At the r²SCAN level, triclinic CaBi6O20P4 (space group P-1, no. 2) shows a valence-band hole effective mass at an angle of 16° to the reciprocal axis c* of 3.0 mₑ, a mh at 15° to [100] of 5.7 mₑ and a hole mass 15° off the (010) normal of 6.9 mₑ.